{"compound": "α-cristobalite SiO2(101) slab with single (Q3) silanols at a coverage of 4.9 nm⁻²", "system": "C atom (in C7H19HfN2O; bonded to 2 H, N and C; one of 2 alike) of the adsorbed product of the step O-Hf(NEtMe)3* + MeOH → O-Hf(NEtMe)2(OMe)* + HNEtMe (earlier: Hf(NEtMe)4 binds at O-H and loses NEtMe as HNEtMe), coverage 0.61 per nm²", "method": "r²SCAN ΔSCF on r²SCAN+rVV10 geometries", "remark": "not checked against measurements; the product may have lower forms", "E_B(C 1s) − E_B(C 1s of C bonded to 2 H, N and C in gas-phase Hf(NEtMe)4) [eV]": -0.29, "initial-state part of the C 1s shift (relative to C bonded to 2 H, N and C in gaseous Hf(NEtMe)4) [eV]": 0.31, "final-state (screening) part of the C 1s shift (relative to C bonded to 2 H, N and C in gaseous Hf(NEtMe)4) [eV]": -0.60}
{"compound": "amorphous oxide with a metal composition of In:Ga:Zn = 1:1:2", "system": "H atom (neighbours Zn at 1.67 Å (which has 3 O), Zn at 1.68 Å (4 O); nearest O at 2.91 and 2.95 Å) at an O vacancy holding one H (charge 0; as H on metal; the missing O was bonded to 1 In and 2 Zn; nearest metals Zn at 1.8 Å, Zn at 2.2 Å, Zn at 2.8 Å, In at 3.0 Å and Zn at 3.3 Å)", "method": "HSE06 on r²SCAN geometries", "remark": "not checked against measurements; a learned potential made the glass; it may ionize in a larger cell; this form is never the stable one in HSE06", "isotropic hyperfine constant A_iso of ¹H [MHz]": 24.6, "smallest-magnitude eigenvalue of the ¹H hyperfine matrix [MHz]": 22.1, "¹H hyperfine coupling tensor principal component (intermediate in magnitude) [MHz]": 22.4, "largest-magnitude principal value of the ¹H hyperfine tensor [MHz]": 29.1}